Simulation summary

| Crystal | System | Method | Remark | Si-N bond length (min) [Å] | Maximum Si–N bond length [Å] | Length of the Si-N bond to the adsorbed species [Å] |
|---|---|---|---|---|---|---|
| amorphous Si3N4 with 4.3 NH2 and 4.3 NH per nm² | surface Si atom (bonded to 4 N, and to N of the adsorbate; 1.7 Å below the adsorbate-free surface's top heavy atom) beside intact adsorbed HNMe2, coverage 0.86 per nm² | r2SCAN+rVV10 | one small patch, and a learned potential made the glass; the surface is metastable, as it has a lower form | 1.75 | 1.86 | 2.12 |